Calculated properties

CoTa2 (space group I4/mcm), +1% biaxial strain parallel to (110) by EAM (force field) (remark: without LO-TO splitting) → maximum zone-center phonon frequency (no LO-TO splitting) 294 cm⁻¹
GaNb4Si (space group I422), fixed Zr4GaSi cell by DFT-HSE06 (remark: without LO-TO splitting) → maximum zone-center phonon frequency (no LO-TO splitting) 296 cm⁻¹
Y2CuGa (space group Fm-3m) by WC (remark: without LO-TO splitting) → maximum zone-center phonon frequency (no LO-TO splitting) 163 cm⁻¹
BeMgSbH (space group P3m1) by PET-OMAD-S (machine-learned potential) (remark: without LO-TO splitting) → maximum zone-center phonon frequency (no LO-TO splitting) 1599 cm⁻¹
AlFeMnMo (space group P4mm) by HSEsol (remark: without LO-TO splitting) → maximum zone-center phonon frequency (no LO-TO splitting) 408 cm⁻¹
ZnMg3Se4 (space group R-3m) by DFT-PBEsol (remark: without LO-TO splitting) → maximum zone-center phonon frequency (no LO-TO splitting) 326 cm⁻¹
Ba2PbF6 (space group Immm) by SevenNet-l3i5+D3(BJ) (machine-learned potential) (remark: without LO-TO splitting) → maximum zone-center phonon frequency (no LO-TO splitting) 305 cm⁻¹
Ge6SSeTe4 (space group P3m1), -3% biaxial strain parallel to (0001), zero out-of-plane strain by rVV10 (remark: without LO-TO splitting) → maximum zone-center phonon frequency (no LO-TO splitting) 232 cm⁻¹
ZnAu2SiS4 (space group Pmn21), -2.4% biaxial strain parallel to (001) by PET-OMAD-S+D3(BJ) (machine-learned potential) (remark: without LO-TO splitting) → maximum zone-center phonon frequency (no LO-TO splitting) 544 cm⁻¹
GaZn2LiSe4 (space group I-42m) by DFT-PBEsol (remark: without LO-TO splitting) → maximum zone-center phonon frequency (no LO-TO splitting) 367 cm⁻¹
In3Pd2 (space group P-3m1), -2% uniaxial deformation along [11-20] by DFT-PBEsol (remark: doubtful: the k-mesh, or the interpolation on it, may be too coarse; without LO-TO splitting) → maximum zone-center phonon frequency (no LO-TO splitting) 184 cm⁻¹
CoZrF6 (space group R-3), at 3 GPa by DFT-r2SCAN (remark: without LO-TO splitting) → maximum zone-center phonon frequency (no LO-TO splitting) 624 cm⁻¹